r2SCAN+rVV10 predicts that a gain peak (mostly the twist of CH2 bonded to two C; the lower in wavenumber of 2 such) in the infrared difference spectrum (after less before, reacting groups only, field normal to the surface, 20 cm-1 line width) of the step Ru(chd)(CO)3 → Ru(chd)(CO)2* + CO (chd = 1,3-cyclohexadiene) on hydroxylated α-Al2O3(0001), with 15.3 bridging OH per nm² (1.4 nm² cell) (remark: not checked against measurements; the product may have lower forms) has a height-matched single-line IR intensity gained per simulation cell of 3.1 km/mol.
r2SCAN+rVV10 gives a gain peak (mostly the umbrella of CH3 bonded to two Rh) in the infrared difference spectrum (after less before, reacting groups only, field normal to the surface, 20 cm-1 line width) of the step AlMe3 → AlMe2* + Me* on Rh(111) (clean) (1.0 nm² surface cell) (remark: not checked against measurements; the product may have lower forms) a height-matched single-line IR intensity gained per simulation cell of 1.0 km/mol.
r2SCAN+rVV10 predicts that a gain peak (mostly the C-H stretch of CH bonded to two C and Ir) in the infrared difference spectrum (after less before, reacting groups only, field normal to the surface, 20 cm-1 line width) of the step O-H* + Ir(MeCp)(chd) → O-Ir(chd)* + MeCpH (chd = 1,3-cyclohexadiene) on α-cristobalite SiO2(101) with 4.9 single silanols per nm² (1.6 nm² cell) (remark: not checked against measurements; the product may have lower forms) has a height-matched single-line IR intensity gained per simulation cell of 6.5 km/mol.
r2SCAN+rVV10 predicts that a gain peak (mostly the symmetric N-H stretch of weakly hydrogen-bonded NH2 bonded to Si) in the infrared difference spectrum (after less before, reacting groups only, field normal to the surface, 20 cm-1 line width) of the step N-H* + HfCl4 → N-HfCl3* + HCl on amorphous Si3N4 with 4.3 NH2 and 4.3 NH per nm² (1.2 nm² cell) (remark: not checked against measurements; one small patch, and a learned potential made the glass; the product may have lower forms) has a height-matched single-line IR intensity gained per simulation cell of 4.5 km/mol.
r2SCAN+rVV10 predicts that a gain peak (mostly the Si-H stretch of SiH bonded to three Mo) in the infrared difference spectrum (after less before, reacting groups only, field normal to the surface, 20 cm-1 line width) of the step Si2H6 → SiH3* + SiH3* on bare Mo(110) (1.1 nm² cell) (remark: not checked against measurements; the product may have lower forms) has a height-matched single-line IR intensity gained per simulation cell of 68 km/mol.
r2SCAN+rVV10 predicts that a gain peak (mostly the symmetric P-H stretch of PH2 bonded to Si) in the infrared difference spectrum (after less before, reacting groups only, field normal to the surface, 20 cm-1 line width) of the step PH3(g) → PH2* + H* (at two neighbouring top atoms (bare Si and bare Si)) on otherwise H-terminated Si(111) (1.2 nm² surface cell) (remark: not checked against measurements; the product may have lower forms) has a height-matched single-line IR intensity gained per simulation cell of 2.6 km/mol.
r2SCAN+rVV10 predicts that a gain peak (mostly the antisymmetric C-H stretch of CH3 bonded to N; the higher in wavenumber of 2 such) in the infrared difference spectrum (after less before, reacting groups only, field normal to the surface, 20 cm-1 line width) of the step SiMe3(NMe2) → SiMe3* + NMe2* on clean GaN(10-10) (1.0 nm² surface cell) (remark: not checked against measurements; the product may have lower forms) has a height-matched single-line IR intensity gained per simulation cell of 39 km/mol.
r2SCAN+rVV10 predicts that a gain peak (mostly the wag of CH2 bonded to C and Zn) in the infrared difference spectrum (after less before, reacting groups only, field normal to the surface, 20 cm-1 line width) of the step O-H* + ZnEt2 → O-ZnEt* + C2H6 on amorphous InGaZnO4 with 6.9 OH per nm² (1.2 nm² cell) (remark: not checked against measurements; one small patch, and a learned potential made the glass; noisy force constants; the product may have lower forms) has a height-matched single-line IR intensity gained per simulation cell of 11 km/mol.
r2SCAN+rVV10 predicts that a gain peak (mostly the O-H stretch of hydrogen-bonded OH bonded to two Hf) in the infrared difference spectrum (after less before, reacting groups only, field normal to the surface, 20 cm-1 line width) of the step OH* + MeSO3H → O3SMe* + H2O on hydroxyl-terminated monoclinic HfO2(-111) with 2.3 terminal and 2.3 bridged OH per nm² (1.3 nm² surface cell) (remark: not checked against measurements; the product may have lower forms) has a height-matched single-line IR intensity gained per simulation cell of 74 km/mol.